Simulation summary

| Compound | Symmetry | Case | Theory | Remark | Surface energy [J/m²] |
|---|---|---|---|---|---|
| avogadrite (KBF<sub>4</sub>) | Pnma | (100) surface plane, t<sub>film</sub> = 13.0 Å | vdW-DF3-opt2 | doubtful: it includes the strain energy of another functional's geometry | 0.31 |
| PtGe<sub>2</sub> | Pnnm | (110) surface plane, t<sub>film</sub> = 12.7 Å | PET-OMat-S (machine-learned potential) | - | 0.86 |